Computed values

BaHfV2O8 (P-3m1) by PET-OMat-S (machine-learned potential) (remark: without LO-TO splitting) => ω<sub>max</sub>(Γ) 951 1/cm
Mg<sub>2</sub>ZrO<sub>4</sub> (C2/m) by DFT-r2SCAN => unit-cell edge length a 10.93 Å, b-axis lattice constant 3.335 Å, c lattice constant 5.147 Å, mass density 3.756 g/cm^3, ⟨d<sub>NN</sub>⟩ 1.982 Å, β (conventional cell) 106.1 deg
CrCu2Pd (P4/mmm) by PBEsol+DMFT => largest lasting magnetic moment of any d shell in the paramagnetic regime 4.258 μB, max. d-shell μ<sub>inst</sub> 4.352 μB
Ti<sub>2</sub>Ag (I4/mmm) by DFT-HSE06 => average DOS within approximately ±0.2 eV of the Fermi level 0.377 states/eV per atom, average electron speed at the Fermi level 5.453 10⁵ m/s